DFT results

Within r²SCAN, BaIr₂PdGa₄ intermetallic (R3̄m, No. 166) is found to have a plasma frequency of 4.63 eV, a rms Fermi velocity of 7.02 ×10⁵ m/s, a resistivity times mean free path of 18.1 ×10⁻¹⁶ Ω m², a lowest plasma frequency of 1.91 eV, a highest plasma frequency of 5.51 eV and a resistivity times mean free path along best axis of 13.4 ×10⁻¹⁶ Ω m². the lithium silver bismuth selenide LiAg₂Bi₃Se₆ (C2/m, No. 12) was studied in r²SCAN+rVV10, where its nearest neighbours (Li–Se) equals 2.81 Å, its nearest neighbours (Ag–Se) equals 2.84 Å and its nearest neighbours (Bi–Se) equals 2.90 Å. Ca₅RhAu₄ intermetallic (P4/mmm, No. 123) was studied in r²SCAN, where its elastic constant (C11) equals 88.4 GPa, its elastic constant (C12) equals 43.9 GPa, its elastic constant (C13) equals 45.6 GPa, its elastic constant (C33) equals 83.0 GPa, its elastic constant (C44) equals 28.2 GPa and its elastic constant (C66) equals 26.8 GPa. the cesium rubidium potassium iodide Cs₃RbK₂I₆ (C2/m, No. 12) was studied in r²SCAN+rVV10, where its mean Bader basin volume (Cs) equals 41.9 Å³, its mean Bader basin volume (Rb) equals 30.5 Å³, its mean Bader basin volume (K) equals 23.9 Å³ and its mean Bader basin volume (I) equals 64.0 Å³. Within r²SCAN, CaRu2Al10 (Cmcm) is found to have a shear modulus of 72.2 GPa, a Young's modulus of 179 GPa, a Poisson ratio of 0.24, a density of 4.03 g/cm³, a hydrostatic bulk modulus of 115 GPa and a universal anisotropy index of 0.10. the cesium rubidium mercury fluoride CsRbHg₂F₈ (I4̄, No. 82) was studied in r²SCAN, where its volume equals 18.0 Å³ per atom. Ta₂W₅Mo₅ intermetallic (C2/m, No. 12) was studied in r²SCAN, where its states at the Fermi level per eV per atom of its element (Ta 5d) equals 0.30, its states at the Fermi level per eV per atom of its element (W 5d) equals 0.34 and its states at the Fermi level per eV per atom of its element (Mo 4d) equals 0.37. Within r²SCAN, the scandium zirconium phosphide ScZr₂P₃ (Pnma, No. 62) is found to have a reflectance (450 nm) of 37 %, a reflectance (550 nm) of 35 %, a reflectance (633 nm) of 32 % and a reflectance (650 nm) of 32 %.